Simulation summary

compound & system & theory & remark & Hf 4f7/2 relative binding energy (substrate line set to zero) [eV] \\
\hline
HfO2(001) (monoclinic, clean surface) & surface Hf atom (bonded to 6 O; 0.9 Å below the adsorbate-free surface's top heavy atom) beside reacted H2S (split into SH (on Hf) and H (on O)), surface coverage 0.95 nm⁻² & PBEsol ΔSCF on r2SCAN+rVV10 geometries & its lab check passed, but had no case like this; the surface is metastable, as it has a lower form; other products may be lower; less sure for a transition metal in a compound & 0.06 \\